According to HSE06-D3(BJ) on r2SCAN+rVV10 geometries, a bilayer of boron phosphide on WSSe (S-W-Se from the bottom) midway between AbA Ba and AbA Cb stacking (sites lettered from the bottom, anions in capitals, strained to a common lattice) (remark: not checked against measurements; sensitive to the layer spacing, which this method didn't relax) has a relative energy with respect to AbA Ba stacking of -4.39 meV per unit cell.